Calculated properties

compound & symmetry & system & method & volume [Å³ per atom] \\
\hline
Ag2 Bi1 Cu1 & Fm-3m & at p = 8 GPa & GGA-PBEsol & 17.5 \\